Simulation summary

Task: estimate the DFT (PBEsol) result for LaRhGa$_4$Si$_2$ in P4/mmm, #123.
Answer: second-order elastic constant C$_{33}$ 149.5 GPa, second-order elastic constant C$_{44}$ 55.81 GPa, Poisson's ratio from the Hill-averaged bulk and shear moduli 0.336, longitudinal sound velocity v$_l$ (polycrystalline) 4.781 km/s, transverse wave speed c$_T$ in a polycrystalline solid 2.379 km/s and Debye temperature from elastic constants 303.6 K